DFT results

1. AlNb<sub>3</sub>O<sub>9</sub>(001) slab in No. 26: r²SCAN (remark: may be polar) surface energy per unit area 0.69 J/m²
2. ZrPt<sub>8</sub>(110) slab in No. 139: r²SCAN surface energy per unit area 1.88 J/m²
3. Ti<sub>3</sub>Pt<sub>2</sub>Zn(10-10) slab in No. 164: r²SCAN surface energy per unit area 1.92 J/m²
4. Mn2Au5 in C2/m, (111) surface: r²SCAN surface energy per unit area 1.21 J/m²
5. Sc<sub>2</sub>SbS(013) slab in No. 62: r²SCAN surface energy per unit area 0.94 J/m²
6. Ga5As3S3 in Pmm2, (010) surface: r²SCAN+rVV10 surface energy per unit area 0.84 J/m²
7. HfSi<sub>2</sub>O<sub>6</sub>(11-1) slab in No. 15: r²SCAN surface energy per unit area 1.07 J/m²
8. BaZn<sub>2</sub>Sn<sub>2</sub>(100) slab in No. 129: r²SCAN surface energy per unit area 0.65 J/m²
9. Na<sub>5</sub>Au<sub>10</sub>Ga<sub>16</sub>(10-10) slab in No. 176: r²SCAN surface energy per unit area 0.74 J/m²
10. KNi3(PO4)(P2O7) in P21/c, (100) surface: r²SCAN+U surface energy per unit area 0.38 J/m²
11. NaScCl<sub>4</sub>(100) slab in No. 60: r²SCAN surface energy per unit area 0.15 J/m²
12. Y<sub>4</sub>Pd<sub>2</sub>InGe<sub>4</sub>(100) slab in No. 12: r²SCAN surface energy per unit area 1.28 J/m²
13. TiV<sub>2</sub>Cr(013) slab in No. 71: r²SCAN surface energy per unit area 2.11 J/m²
14. SrGa2Te4 in Cccm, (010) surface: r²SCAN surface energy per unit area 0.33 J/m²
15. Cu<sub>2</sub>Ga<sub>2</sub>Se<sub>3</sub>S(11-1) slab in No. 5: r²SCAN+rVV10 surface energy per unit area 0.59 J/m²
16. Ga2GeSe in P-4m2, (001) surface: r²SCAN+rVV10 surface energy per unit area 0.92 J/m²
17. VWNi<sub>6</sub>(010) slab in No. 25: r²SCAN surface energy per unit area 2.82 J/m²
18. SrNdCrO<sub>4</sub>(107) slab in No. 107: r²SCAN (remark: may be polar) surface energy per unit area 1.58 J/m²
19. Sr<sub>5</sub>Ge<sub>2</sub>N<sub>6</sub>(11-1) slab in No. 15: r²SCAN surface energy per unit area 0.86 J/m²
20. ZrSi<sub>2</sub>O<sub>6</sub>(110) slab in No. 15: r²SCAN surface energy per unit area 0.96 J/m²
21. HgTeSe2 in P21, (100) surface: r²SCAN+rVV10 surface energy per unit area 0.30 J/m²
22. Li<sub>4</sub>Ba<sub>3</sub>As<sub>4</sub>(121) slab in No. 71: r²SCAN+rVV10 surface energy per unit area 0.73 J/m²
23. CdIn<sub>4</sub>Sb<sub>4</sub>Se(11-23) slab in No. 160: r²SCAN+rVV10 surface energy per unit area 0.62 J/m²
24. SrPt<sub>5</sub>(21-31) slab in No. 191: r²SCAN+rVV10 surface energy per unit area 1.96 J/m²
25. Ni5Ru2 in C2/c, (51-1) surface: r²SCAN surface energy per unit area 2.35 J/m²
26. Ca3Te2S in C2/c, (131) surface: r²SCAN+rVV10 surface energy per unit area 0.46 J/m²
27. Sb(N3)Cl4 in P21/c, (11-2) surface: r²SCAN+rVV10 surface energy per unit area 0.11 J/m²
28. Al<sub>2</sub>VO<sub>5</sub>(100) slab in No. 63: r²SCAN surface energy per unit area 1.24 J/m²
29. LiMg<sub>3</sub>Pb<sub>2</sub>(210) slab in No. 224: r²SCAN surface energy per unit area 0.56 J/m²
30. K<sub>3</sub>AlO<sub>3</sub>(110) slab in No. 12: r²SCAN surface energy per unit area 0.50 J/m²
31. α-tantalum hemicarbide(01-12) slab: r²SCAN surface energy per unit area 3.15 J/m²
32. RbAu<sub>3</sub>Cd<sub>5</sub>(130) slab in No. 63: r²SCAN surface energy per unit area 0.53 J/m²